DFT results

| Compound | Space group | System | Method | Remark | Result |
|---|---|---|---|---|---|
| β-Si3N4(0001) covered with NH2 (6.0 nm⁻²) and NH (6.0 nm⁻²) | - | band of the umbrella of CH3 bonded to C (2 modes per cell) at the reacting site after the step N-H* + Hf(MeCp)2Me(OMe) → N-Hf(MeCp)2(OMe)* + CH4, slab model with a cell area of 1.5 nm² | DFT-PBEsol | such values missed their lab check in r2SCAN+rVV10; the product may have lower forms | harmonic wavenumber (intensity-weighted mean) 1337 cm-1 |
| HfO2(-111) (monoclinic, hydroxylated, terminal OH 2.3/nm², bridging OH 2.3/nm²) | - | band of the skeletal bend at Hf bonded to five O (mixed with the Hf-O stretch of O bonded to two Hf; skeletal bend at Hf bonded to seven O; the higher in wavenumber of 2 such; one mode per cell) at the reacting site after the step O-H* + Hf(OMe)4 → O-Hf(OMe)3* + MeOH, slab model with a cell area of 1.3 nm² | DFT-PBEsol | such values missed their lab check in r2SCAN+rVV10; the product may have lower forms | harmonic wavenumber 530 cm-1 |
| hydroxyl-covered (0001) face of alpha-Al2O3 with 15.3 bridged OH groups/nm² | - | band of the Al-O stretch of OH bonded to two Al (mixed with the motion of the slab's own bonds; one mode per cell) at the reacting site before the step O-HfCl3* + H2O → O-HfCl2(OH)* + HCl (earlier: HfCl4 binds at O-H and loses Cl as HCl), slab model with a cell area of 1.4 nm² | r²SCAN+rVV10 | such values missed their lab check in r2SCAN+rVV10; less sure, as it couples to atoms that were held | harmonic wavenumber 701 cm-1; harmonic wavenumber with D in place of H 665 cm-1 |
| pristine Ru(0001) slab | - | band of the rock of CH3 bonded to three Ru (the lower in wavenumber of 2 such; one mode per cell) at the reacting site before the step Me* + H* → CH4 (earlier: CH4 dissociates at a bond to H), slab model with a cell area of 1.0 nm² | DFT-PBEsol | such values missed their lab check in r2SCAN+rVV10 | harmonic wavenumber 356 cm-1 |
| GaN(0001) covered by 3/4 ML NH2 + 1/4 ML NH3 at Ga atop sites | - | band of the scissor of NH2 bonded to Ga (mixed with the antisymmetric deformation of NH3 bonded to Ga; the 2nd highest in wavenumber of 4 such; 3 modes per cell), slab model with a cell area of 1.0 nm² | DFT-PBEsol | the slab has an unscreened polarization field | harmonic wavenumber (intensity-weighted mean) 1540 cm-1 |
| diamond cubic Si | Fd-3m | C on Si's site next to Te on Si's site, charge +1, C3v symmetry, local vibrational mode: the only one, 2-fold degenerate | PBEsol at r²SCAN's lattice | - | harmonic wavenumber (64-site cell, one k-point) 734 cm-1 |
| OH-terminated α-cristobalite SiO2(101) with 4.9 single Si-OH groups per nm² | - | band of the Si-O stretch of OH bonded to Si (mixed with the motion of the slab's own bonds; one mode per cell) at the reacting site after the step O-H* + RuCp2 → O-Ru(C5H5)* + CpH, slab model with a cell area of 1.6 nm² | DFT-PBEsol | such values missed their lab check in r2SCAN+rVV10; the product may have lower forms | harmonic wavenumber 905 cm-1 |
| 4H-SiC | - | C_Si-N_C associate, 4H polytype, charge +1, Cs symmetry, local vibrational mode: the 2nd highest of 3 | HSE06 at r²SCAN's lattice | may lie within the host's longitudinal optical band | harmonic wavenumber 1026 cm-1 |
| gaseous CoCl3⁻ | - | quartet, anion of: cobalt trichloride | ωB97X-D3(BJ) | - | harmonic wavenumber (mode 1 of 6 in ascending order) 92 cm-1; harmonic wavenumber (mode 2 of 6 in ascending order) 95 cm-1; harmonic wavenumber (mode 3 of 6 in ascending order) 98 cm-1; harmonic wavenumber (mode 4 of 6 in ascending order) 296 cm-1; harmonic wavenumber (mode 5 of 6 in ascending order) 369 cm-1; harmonic wavenumber (mode 6 of 6 in ascending order) 369 cm-1 |
| HfZrO4 | Pc | Ga_Hf-H_i associate, polar orthorhombic phase, Hf and Zr in alternate (001) planes, charge 0, C1 symmetry, local vibrational mode: the highest of 2, mainly a stretch of O-H | RPBE at r²SCAN's lattice | - | harmonic wavenumber 3334 cm-1 |
| pristine Cu(111) slab | - | band of the skeletal bend at NH bonded to C and two Cu (mixed with the bend of NH bonded to C and two Cu; one mode per cell) at the reacting site after the step aniline → NHPh* + H* (aniline dissociates at a bond to H), slab model with a cell area of 0.9 nm² | DFT-PBEsol | such values missed their lab check in r2SCAN+rVV10; the product may have lower forms | harmonic wavenumber 462 cm-1 |
| Ge(110) slab with H atoms on the remaining surface sites | - | loss peak (mostly the Ge-H stretch of GeH bonded to three Ge) in the infrared difference spectrum (after less before, reacting groups only, field normal to the surface, 20 cm-1 line width) of the step AsH3(g) → AsH2* + H* (at two bonded surface atoms (bare Ge and bare Ge)), slab model with a cell area of 1.4 nm² | r²SCAN+rVV10 | the product may have lower forms | harmonic wavenumber 2019 cm-1 |
| gaseous RuOCl | - | name: chlorooxoruthenium | ωB97X-D3(BJ) | a ground state's spin is unsure | harmonic wavenumber (mode 1 of 3 in ascending order) 146 cm-1; harmonic wavenumber (mode 2 of 3 in ascending order) 406 cm-1; harmonic wavenumber (mode 3 of 3 in ascending order) 1024 cm-1 |
| gaseous YHCl2 | - | name: dichlorohydridoyttrium | ωB97X-D3(BJ) | - | harmonic wavenumber (mode 1 of 6 in ascending order) 79 cm-1; harmonic wavenumber (mode 2 of 6 in ascending order) 92 cm-1; harmonic wavenumber (mode 3 of 6 in ascending order) 354 cm-1; harmonic wavenumber (mode 4 of 6 in ascending order) 355 cm-1; harmonic wavenumber (mode 5 of 6 in ascending order) 482 cm-1; harmonic wavenumber (mode 6 of 6 in ascending order) 1517 cm-1 |
| AlN(10-10) surface with each top-layer Al capped by one NH2 and each top-layer N by one H | - | band of the antisymmetric N-H stretch of weakly hydrogen-bonded NH2 bonded to Al (one mode per cell) at the reacting site after the step N-H* + Hf(NMe2)4 → N-Hf(NMe2)3* + HNMe2, slab model with a cell area of 0.9 nm² | r²SCAN+rVV10 | noisy force constants; the product may have lower forms | harmonic wavenumber 3561 cm-1; harmonic wavenumber with D in place of H 2619 cm-1 |
| gaseous CH3⁻ | - | singlet, anion of: methyl radical | ωB97X-D3(BJ) | - | harmonic wavenumber (mode 1 of 6 in ascending order) 806 cm-1; harmonic wavenumber (mode 2 of 6 in ascending order) 1437 cm-1; harmonic wavenumber (mode 3 of 6 in ascending order) 1437 cm-1; harmonic wavenumber (mode 4 of 6 in ascending order) 2926 cm-1; harmonic wavenumber (mode 5 of 6 in ascending order) 3009 cm-1; harmonic wavenumber (mode 6 of 6 in ascending order) 3010 cm-1 |
| gaseous PbF3⁻ | - | singlet, anion of: lead trifluoride | ωB97X-D3(BJ) | - | harmonic wavenumber (mode 1 of 6 in ascending order) 137 cm-1; harmonic wavenumber (mode 2 of 6 in ascending order) 141 cm-1; harmonic wavenumber (mode 3 of 6 in ascending order) 157 cm-1; harmonic wavenumber (mode 4 of 6 in ascending order) 426 cm-1; harmonic wavenumber (mode 5 of 6 in ascending order) 427 cm-1; harmonic wavenumber (mode 6 of 6 in ascending order) 463 cm-1 |
| gaseous AsBr3 | - | name: arsenic tribromide | ωB97X-D3(BJ) | - | harmonic wavenumber (mode 1 of 6 in ascending order) 99 cm-1; harmonic wavenumber (mode 2 of 6 in ascending order) 99 cm-1; harmonic wavenumber (mode 3 of 6 in ascending order) 134 cm-1; harmonic wavenumber (mode 4 of 6 in ascending order) 310 cm-1; harmonic wavenumber (mode 5 of 6 in ascending order) 310 cm-1; harmonic wavenumber (mode 6 of 6 in ascending order) 315 cm-1 |
| gaseous RhO3⁻ | - | triplet, anion of: rhodium trioxide | ωB97X-D3(BJ) | - | harmonic wavenumber (mode 1 of 6 in ascending order) 234 cm-1; harmonic wavenumber (mode 2 of 6 in ascending order) 290 cm-1; harmonic wavenumber (mode 3 of 6 in ascending order) 290 cm-1; harmonic wavenumber (mode 4 of 6 in ascending order) 851 cm-1; harmonic wavenumber (mode 5 of 6 in ascending order) 852 cm-1; harmonic wavenumber (mode 6 of 6 in ascending order) 912 cm-1 |
| gaseous NHBr⁺ | - | triplet, cation of: bromohydridonitrogen | ωB97X-D3(BJ) | a ground state's spin is unsure | harmonic wavenumber (mode 1 of 3 in ascending order) 770 cm-1; harmonic wavenumber (mode 2 of 3 in ascending order) 911 cm-1; harmonic wavenumber (mode 3 of 3 in ascending order) 3418 cm-1 |
| gaseous BOCl2⁺ | - | singlet, rearranged, cation of: dichlorooxoboron | ωB97X-D3(BJ) | - | harmonic wavenumber (mode 1 of 6 in ascending order) 80 cm-1; harmonic wavenumber (mode 2 of 6 in ascending order) 377 cm-1; harmonic wavenumber (mode 3 of 6 in ascending order) 408 cm-1; harmonic wavenumber (mode 4 of 6 in ascending order) 548 cm-1; harmonic wavenumber (mode 5 of 6 in ascending order) 912 cm-1; harmonic wavenumber (mode 6 of 6 in ascending order) 1835 cm-1 |
| hexagonal BN | - | Mg_B-H_i associate, at the measured lattice, charge 0, Cs symmetry, local vibrational mode: the only one, mainly a stretch of N-H | DFT-PBEsol | - | harmonic wavenumber 3201 cm-1 |
| gaseous HNO⁻ | - | doublet, anion of: nitroxyl | ωB97X-D3(BJ) | - | harmonic wavenumber (mode 1 of 3 in ascending order) 1232 cm-1; harmonic wavenumber (mode 2 of 3 in ascending order) 1446 cm-1; harmonic wavenumber (mode 3 of 3 in ascending order) 2927 cm-1 |
| gaseous VOF | - | name: fluorooxovanadium | ωB97X-D3(BJ) | - | harmonic wavenumber (mode 1 of 3 in ascending order) 129 cm-1; harmonic wavenumber (mode 2 of 3 in ascending order) 637 cm-1; harmonic wavenumber (mode 3 of 3 in ascending order) 1092 cm-1 |